Computed values

K3VS4 (Cmc21) | r2SCAN+rVV10 | net magnetic moment μ 0.00 Bohr magnetons per atom
Ca₂Ir₃Si (P6₃/mmc, #194) | r²SCAN | net magnetic moment μ 0.00 Bohr magnetons per atom
TlMgPS4 (I222) | r2SCAN+rVV10 | net magnetic moment μ 0.00 Bohr magnetons per atom
AlClSe (Pnma, #62) | r2SCAN+rVV10 | net magnetic moment μ 0.00 Bohr magnetons per atom
AlCaMg₂N₃ (P6₃/mmc, #194) | r²SCAN | net magnetic moment μ 0.00 Bohr magnetons per atom
FeNa₂O₆Te (C2/c, #15) | r²SCAN | net magnetic moment μ 0.00 Bohr magnetons per atom
LiRb₃S₂ (P2₁/m, #11) | r²SCAN | net magnetic moment μ 0.00 Bohr magnetons per atom
PaRu₂Si₂ (I4/mmm, #139) | r²SCAN (remark: the magnetic order is undecided) | net magnetic moment μ 0.06 Bohr magnetons per atom
BiBrO₂Sn (I4mm, #107) | r2SCAN+rVV10 | net magnetic moment μ 0.00 Bohr magnetons per atom
AuKSe₂ (Pmmm, #47) | r²SCAN | net magnetic moment μ 0.00 Bohr magnetons per atom
ScNi2Zn (Fm-3m) | r²SCAN | net magnetic moment μ 0.00 Bohr magnetons per atom
CaCoGe2O6 (C2/c) | r2SCAN+U | net magnetic moment μ 0.00 Bohr magnetons per atom
CaIn₄Ni (Cmcm, #63) | r²SCAN | net magnetic moment μ 0.00 Bohr magnetons per atom
B₃Rh₇ (P6₃mc, #186) | r²SCAN | net magnetic moment μ 0.00 Bohr magnetons per atom
Hg₇Ni₂Pb₅Rh₄ (Cm, #8) | r2SCAN+rVV10 | net magnetic moment μ 0.00 Bohr magnetons per atom
Na2AgCuF6 (P21/c) | r²SCAN | net magnetic moment μ 0.00 Bohr magnetons per atom
Co₄Mn₄N (I4/mmm, #139) | r²SCAN | net magnetic moment μ 2.00 Bohr magnetons per atom
Na2CrO2 (P21/m) | r²SCAN | net magnetic moment μ 0.09 Bohr magnetons per atom
antiperovskite Co₃NSn | r²SCAN | net magnetic moment μ 0.72 Bohr magnetons per atom
NdPdSn (P6̄2m, #189) | GGA-PBE (remark: 4f moments left out) | net magnetic moment μ 0.00 Bohr magnetons per atom
BaMgBiF (P4/nmm) | HSE | net magnetic moment μ 0.00 Bohr magnetons per atom
MgRbSb (P6̄m2, #187) | HSEsol | net magnetic moment μ 0.00 Bohr magnetons per atom
Cu₂HgSe₄Si (Pmn2₁, #31) | r²SCAN | net magnetic moment μ 0.00 Bohr magnetons per atom
AsFeNa (P6̄2m, #189) | r²SCAN | net magnetic moment μ 0.00 Bohr magnetons per atom